DFT results

We ran r²SCAN on O interstitial in amorphous In-Ga-Zn-O (In:Ga:Zn = 2:3:1) (charge 0, as a peroxide ion, with O bonded to Ga at 1.97 Å, In at 2.33 Å, In at 2.57 Å, and O bonded to In at 2.28 Å, In at 2.43 Å) (remark: a learned potential made the glass) and found that its bond length d(O-O) is 1.500 angstrom, its highest harmonic LVM wavenumber of the defect in a rigid host is 838 cm^-1 and its mean atoms-in-molecules (AIM) charge of that oxygen is -0.72 e.